Calculated properties

hydroxyl-covered hexagonal La<sub>2</sub>O<sub>3</sub>(0001) bearing 10.0 OH groups per square nanometer, Zr atom (in C7H12NOZr; bonded to O, N and 5 C, and to 3 O of the surface) of the adsorbed product of the step O-Zr(C5H5)(NMe2)2* + H2O → O-Zr(C5H5)(NMe2)(OH)* + HNMe2 (earlier: ZrCp(NMe2)3 binds at O-H and loses NMe2 as HNMe2), surface coverage 0.83 nm⁻² by r²SCAN+rVV10 (remark: one of several forms of this termination; the surface is metastable, as it has a lower form; the product may have lower forms) => vertical position with respect to the top non-H surface atom prior to adsorption 1.3 Å
Si0.5Ge0.5(100), with OH on each dimer's Si and H on its Ge, on alternate sides of the row, F atom (bonded to Si of the surface; F-surface Si 1.61 Å; one of 2 alike) of reacted ClF3 (split into Cl (on Si) and 3 × F (on Si)), coverage 0.82 per nm² by r²SCAN+rVV10 (remark: one random arrangement of the alloy; other products may be lower) => vertical position with respect to the top non-H surface atom prior to adsorption -1.4 Å
amorphous SiO2 with 4.1 Si-CH3 per nm², C atom (in a molecule with no bond to the surface; bonded to 3 C and Hf; one of 2 alike) of intact adsorbed Hf(MeCp)2Me(OMe), coverage 0.69 per nm² by r²SCAN+rVV10 (remark: one small patch, and a learned potential made the glass) => vertical position with respect to the top non-H surface atom prior to adsorption 1.8 Å
β-Si<sub>3</sub>N<sub>4</sub>(0001) slab terminated by 6.0 NH<sub>2</sub> and 6.0 NH per square nanometer of surface, Cl atom (in Cl5H5HfN3Si2; bonded to Si; Cl-Si 2.04 Å; one of 4 alike) of the adsorbed product of the step Hf-N-H* + Si2Cl6 → Hf-N-Si(SiCl3)Cl2* + HCl (earlier: HfCl4 binds at N-H and loses Cl as HCl, then NH3 replaces the grafted group's Cl with NH2, releasing HCl (three times); SiCl3 = trichlorosilyl), surface coverage 0.67 nm⁻² by r²SCAN+rVV10 (remark: the product may have lower forms) => vertical position with respect to the top non-H surface atom prior to adsorption 5.2 Å
fluorinated wurtzite ZnO(10-10), with 11.9 F per nm², Cl atom (in AlCl2; bonded to Al; Cl-Al 2.08 Å) of reacted AlCl3 (split into AlCl2 (on F and O) and Cl (on Zn)), coverage 0.75 per nm² by r²SCAN+rVV10 (remark: the surface is metastable, as it has a lower form; other products may be lower) => vertical position with respect to the top non-H surface atom prior to adsorption 1.6 Å
Si(110) slab with every first-layer Si singly terminated by H, O atom (in HO4Ru; bonded to Ru, and to Si of the surface; O-Ru 1.99 Å, O-surface Si 1.63 Å) of reacted RuO4 (split into HO3Ru (with H from the slab, on Si) and O (on Si)), surface coverage 0.80 nm⁻² by r²SCAN+rVV10 (remark: other products may be lower) => vertical position with respect to the top non-H surface atom prior to adsorption 1.6 Å
clean Rh(111), O atom (in C3NiO3; bonded to C; O-C 1.17 Å; one of 2 alike) of the adsorbed product of the step Ni(CO)4 → Ni(CO)3* + CO*, surface coverage 1.01 nm⁻² by r²SCAN+rVV10 (remark: the product may have lower forms) => vertical position with respect to the top non-H surface atom prior to adsorption 2.9 Å
pristine GaAs (110) facet, F atom (bonded to Ga of the surface; F-surface Ga 1.76 Å) of reacted NF3 (split into FN (on As and Ga) and 2 × F (on Ga)), surface coverage 0.74 nm⁻² by r²SCAN+rVV10 (remark: other products may be lower) => vertical position with respect to the top non-H surface atom prior to adsorption 1.1 Å
hydroxylated monoclinic HfO<sub>2</sub>(-111) surface (2.3 terminal OH/nm², 2.3 bridging OH/nm²), F atom (bonded to Ta, and to Hf of the surface; F-Ta 2.05 Å, F-surface Hf 2.13 Å) of intact adsorbed TaF5, surface coverage 0.76 nm⁻² by r²SCAN+rVV10 (remark: partly dissociated, with a bond stretched by over 18%; a bond of the surface opens) => vertical position with respect to the top non-H surface atom prior to adsorption 0.4 Å